{"formula": "monoclinic HfO2", "sg": "P2_1/c, monoclinic", "case": "vacant O site paired with a Si substitutional on Hf, 3-fold Hf-coordinated O site, mean distance 2.08 Å, total magnetic moment 0 μB for q = -2 and 1 μB for q = -3, metastable configuration for q = -2", "xc": "r2SCAN meta-GGA", "remark": "it has rearranged away from the named sites; one charge is never the lowest (negative U); such energies were too low in their lab check", "optical ionization energy (vertical) for electron detrapping from charge -3 [eV]": 1.60}
{"formula": "a-In–Ga–Zn–O with cation ratio In:Ga:Zn = 1:2:1", "case": "Ga atom (bonded to 4 O; 2.37 Å from the defect) at interstitial H (charge -1; as a hydroxyl; nearest metals Ga at 2.4 Å, Ga at 2.5 Å, In at 3.1 Å, Ga at 3.3 Å and Ga at 3.3 Å)", "xc": "r2SCAN meta-GGA", "remark": "not checked against measurements; a learned potential made the glass; metals trap two of the electrons, and in HSE06 such forms are almost never as stable as charge +1; includes a lasting rearrangement of the glass; without the cell's charged background, about 0.2 eV higher per unit of positive charge; with the core hole its sign may differ", "Ga 1s XPS binding energy shift (initial-state approximation) referenced to the mean of all Ga sites in the defect-free film [eV]": 0.84, "initial-state Ga 1s core-level shift (CLS) from the same atom's binding energy in the pristine structure [eV]": 0.29}
{"formula": "ferroelectric Pca2_1 Hf0.5Zr0.5O2(001) film sandwiched between O-terminated RuO2(100) electrodes under short-circuit conditions", "case": "8 cation planes thick, ordered alloy, rutile RuO2 strained to fit the film, abrupt single-domain model, polarization counted from cubic fluorite, with 1/2 N added for each outermost cation at its top interface, polarized away from the top interface", "xc": "TASK on r2SCAN+rVV10 geometries", "remark": "not checked against measurements; sensitive to spin", "through-thickness electric field in the film (positive along P, negative against it) [MV/cm]": -8.2}
{"formula": "missing sulfur atom with 2 added hydrogen atoms near the monolayer-WS2/amorphous-HfO2 interface", "case": "defect depth 1.5 Å from interface 1, host monolayer WS2", "xc": "TASK", "remark": "one site in one model; one charge is only metastable; the same calculation in HSE06 missed its lab check", "Fermi level at the -1/-2 charge-state crossover, relative to the monolayer WS2 VBM [eV]": 2.29}
{"formula": "zincblende GaAs", "sg": "F-43m, cubic", "case": "vacant As site paired with a Sn substitutional on Ga, charge +1, spin 1/2, about Cs symmetry, nucleus: As with 4 Ga at 2.44 to 2.50 Å, 2.5 Å from the atom with the most spin", "xc": "HSE06 hybrid DFT", "remark": "this charge is never the stable one; the isotropic part lacks core polarization; in a test radical the isotropic part was over 25% off the all-electron value", "Fermi contact hyperfine constant of ⁷⁵As [MHz]": 122, "axial component T of the As-75 hyperfine tensor (A∥ = a_iso + 2T) [MHz]": 14.0}
{"formula": "β-Si3N4(0001) with 6.0 F and 6.0 NH per nm²", "case": "Cl atom (bonded to Ta; Cl-Ta 2.30 Å; one of 4 alike) of intact adsorbed TaCl5, coverage 0.67 per nm²", "xc": "r2SCAN+rVV10", "height above the topmost non-hydrogen atom of the adsorbate-free surface [Å]": 2.0}
{"formula": "InGaZnO4", "sg": "P2/m, monoclinic", "case": "N substitutional on O paired with a Li substitutional on Zn, cation-ordered structure, O site coordinated by 2 Ga + 2 Zn, average distance 2.03 Å, total magnetic moment 2 μB for q = +2 and 1 μB for q = +1, metastable configuration for q = +1", "xc": "HISS", "remark": "one charge is never the lowest (negative U)", "ΔQ (+2/+1) [amu^½ Å]": 5.55, "peak atomic displacement for the +2/+1 charge-state pair [Å]": 0.65}
{"formula": "alpha-Al2O3", "sg": "R-3c", "case": "Y on Al's site next to interstitial O, charge +1, spin 1/2, about C1 symmetry, nucleus: O with 1 O at 1.32 Å, 1 Al at 1.79 Å and 1 Y at 2.45 Å, part of the defect and with the most spin", "xc": "PBEsol on HSE06 geometries", "isotropic part of the ¹⁷O hyperfine tensor [MHz]": -16.2, "anisotropic part b of the ¹⁷O hyperfine interaction (A∥ = a_iso + 2b) [MHz]": -72.5, "¹⁷O quadrupolar coupling constant CQ [MHz]": 13.3, "Voronoi spin population of the atom [electrons]": 0.401}